Computed values

formula & expt. & functional & E$_f$ [eV atom⁻¹] \\
\hline
gahnite (zinc aluminate) & formation enthalpy -2071.1 kJ/mol, or -3.0665 eV/atom (cubic, 298 K) & SevenNet-0 (machine-learned potential) & -2.7 \\